Simulation summary

| formula | space group | measured | theory | result |
|---|---|---|---|---|
| potassium thallium selenide (KTlSe) | No. 57 | - | r²SCAN+rVV10 | theoretical density 5.82 g/cm^3; energy above the convex hull of competing phases -37 meV atom⁻¹; cohesive energy 2.89 eV atom⁻¹ |
| lithium antimonide (Li<sub>8</sub>Sb) | No. 164 | - | DFT (r2SCAN) | theoretical density 1.74 g/cm^3; energy above the convex hull of competing phases 22 meV atom⁻¹; cohesive energy 1.99 eV atom⁻¹; Fermi-level density of states 0.26 per eV per atom |
| BaPb2F6 | P-62m | - | r²SCAN+rVV10 | theoretical density 7.63 g/cm^3; energy above the convex hull of competing phases 21 meV atom⁻¹; cohesive energy 4.62 eV atom⁻¹ |
| PoTe | No. 164 | - | r²SCAN+rVV10 | theoretical density 7.86 g/cm^3; cohesive energy 2.48 eV atom⁻¹ |
| Ca2Ti2SnO8 | C2/m | - | r²SCAN+rVV10 | theoretical density 4.23 g/cm^3; energy above the convex hull of competing phases 58 meV atom⁻¹; cohesive energy 6.21 eV atom⁻¹ |
| barium cerium oxide (Ba<sub>2</sub>CeO<sub>4</sub>) | No. 55 | - | DFT (r2SCAN) | theoretical density 6.12 g/cm^3; energy above the convex hull of competing phases -11 meV atom⁻¹; cohesive energy 6.02 eV atom⁻¹ |
| half-Heusler ScNiSb | No. 216 | - | DFT (r2SCAN) | theoretical density 6.67 g/cm^3; energy above the convex hull of competing phases -239 meV atom⁻¹; cohesive energy 4.73 eV atom⁻¹ |
| Y<sub>8</sub>AuP<sub>3</sub>S<sub>4</sub> | No. 166 | - | DFT (r2SCAN) | theoretical density 5.23 g/cm^3; energy above the convex hull of competing phases 46 meV atom⁻¹; cohesive energy 5.61 eV atom⁻¹; Fermi-level density of states 0.42 per eV per atom |
| HfTaC2 | Fd-3m | Ta0.5Hf0.5C (alloy, rock salt, Fm-3m): density 13.6 g/cm³ (X-ray diffraction) | DFT (r2SCAN) | theoretical density 13.58 g/cm^3; energy above the convex hull of competing phases -14 meV atom⁻¹; cohesive energy 8.32 eV atom⁻¹; Fermi-level density of states 0.27 per eV per atom |
| zinc nickel oxide (Zn<sub>2</sub>NiO<sub>4</sub>) | No. 74 | - | r²SCAN+U | theoretical density 5.94 g/cm^3; energy above the convex hull of competing phases 75 meV atom⁻¹; Fermi-level density of states 0.28 per eV per atom |
| sodium iron platinum oxide (NaFe<sub>2</sub>PtO<sub>4</sub>) | No. 164 | - | r²SCAN+U | theoretical density 7.34 g/cm^3; energy above the convex hull of competing phases 58 meV atom⁻¹; Fermi-level density of states 0.06 per eV per atom |
| magnesium vanadium oxide (Mg<sub>2</sub>VO<sub>3</sub>) | No. 12 | - | r²SCAN+U | theoretical density 4.28 g/cm^3; energy above the convex hull of competing phases 0 meV atom⁻¹ |
| MoBO₃ | P6₃22 | - | DFT (r2SCAN) | theoretical density 5.06 g/cm^3; cohesive energy 6.17 eV atom⁻¹ |
| intermetallic NiBe<sub>3</sub> | No. 221 | - | DFT (r2SCAN) | theoretical density 4.24 g/cm^3; energy above the convex hull of competing phases 39 meV atom⁻¹; cohesive energy 4.27 eV atom⁻¹; Fermi-level density of states 0.30 per eV per atom |
| intermetallic FeNi<sub>8</sub> | No. 65 | - | DFT (r2SCAN) | theoretical density 9.08 g/cm^3; energy above the convex hull of competing phases 2 meV atom⁻¹; cohesive energy 4.71 eV atom⁻¹; Fermi-level density of states 0.90 per eV per atom |
| V6CoSi | Pm-3 | - | DFT (r2SCAN) | theoretical density 6.49 g/cm^3; energy above the convex hull of competing phases 30 meV atom⁻¹; cohesive energy 4.98 eV atom⁻¹; Fermi-level density of states 1.28 per eV per atom |
| La3Ni2O7 | Cmcm | - | r²SCAN+U | theoretical density 7.06 g/cm^3; energy above the convex hull of competing phases 5 meV atom⁻¹; Fermi-level density of states 0.12 per eV per atom |
| Y5Ge2Te2 | Cmce | - | r²SCAN+rVV10 | theoretical density 5.99 g/cm^3; energy above the convex hull of competing phases 66 meV atom⁻¹; cohesive energy 5.10 eV atom⁻¹; Fermi-level density of states 0.76 per eV per atom |
| Nd(NO3)(OH)2 | P-1 | - | r²SCAN+rVV10 | theoretical density 4.21 g/cm^3; energy above the convex hull of competing phases 7 meV atom⁻¹ |
| rubidium tin antimonide (RbSn<sub>3</sub>Sb<sub>3</sub>) | No. 156 | - | hybrid DFT (HSE06) | theoretical density 5.35 g/cm^3; energy above the convex hull of competing phases 65 meV atom⁻¹ |
| lutetium copper oxide (LuCuO<sub>3</sub>) | No. 2 | - | r²SCAN+U+rVV10 | theoretical density 8.12 g/cm^3; energy above the convex hull of competing phases 70 meV atom⁻¹ |
| yttrium boride (Y<sub>2</sub>B<sub>5</sub>) | No. 14 | - | DFT (r2SCAN) | theoretical density 4.41 g/cm^3; energy above the convex hull of competing phases -28 meV atom⁻¹; cohesive energy 6.27 eV atom⁻¹; Fermi-level density of states 0.18 per eV per atom |
| antiperovskite Mn3NiN | Pm-3m | - | DFT (r2SCAN) | theoretical density 6.75 g/cm^3; energy above the convex hull of competing phases 53 meV atom⁻¹; cohesive energy 4.19 eV atom⁻¹; Fermi-level density of states 0.56 per eV per atom |
| CuCdZnAlTe4 | I-4 | - | DFT (r2SCAN) | theoretical density 5.48 g/cm^3; energy above the convex hull of competing phases 8 meV atom⁻¹; cohesive energy 2.88 eV atom⁻¹ |
| chalcopyrite copper indium telluride | - | density 6.1 g/cm³ (chalcopyrite), cohesive energy 2.78 eV per atom (mass spectrometry) | DFT (r2SCAN) | theoretical density 5.94 g/cm^3; energy above the convex hull of competing phases -31 meV atom⁻¹; cohesive energy 3.07 eV atom⁻¹ |
| Si<sub>2</sub>O<sub>3</sub>Br<sub>2</sub> | No. 199 | - | DFT (r2SCAN) | theoretical density 2.76 g/cm^3; energy above the convex hull of competing phases 46 meV atom⁻¹; cohesive energy 5.16 eV atom⁻¹ |
| 2H-LiNbSe<sub>2</sub> | - | - | r²SCAN+rVV10 | theoretical density 5.96 g/cm^3; energy above the convex hull of competing phases -33 meV atom⁻¹; cohesive energy 4.70 eV atom⁻¹ |
| Na<sub>4</sub>Tl<sub>4</sub>Al<sub>6</sub>Si<sub>6</sub>O<sub>24</sub>BrF | No. 3 | - | DFT (r2SCAN) | theoretical density 3.88 g/cm^3; energy above the convex hull of competing phases 17 meV atom⁻¹; cohesive energy 5.64 eV atom⁻¹ |
| barium copper oxide (BaCu<sub>2</sub>O<sub>4</sub>) | No. 65 | - | r²SCAN+U | theoretical density 4.90 g/cm^3; energy above the convex hull of competing phases 18 meV atom⁻¹ |
| Ni3PdZn4 | I4/mmm | - | DFT (r2SCAN) | theoretical density 9.23 g/cm^3; energy above the convex hull of competing phases 34 meV atom⁻¹; cohesive energy 3.30 eV atom⁻¹; Fermi-level density of states 0.25 per eV per atom |
| Ba<sub>2</sub>Ge<sub>4</sub>Te<sub>3</sub>Se<sub>7</sub> | No. 155 | - | r²SCAN+rVV10 | theoretical density 5.01 g/cm^3; energy above the convex hull of competing phases 48 meV atom⁻¹; cohesive energy 3.70 eV atom⁻¹ |
| PtSiS | No. 61 | - | r²SCAN+rVV10 | theoretical density 8.58 g/cm^3; energy above the convex hull of competing phases 9 meV atom⁻¹; cohesive energy 5.50 eV atom⁻¹ |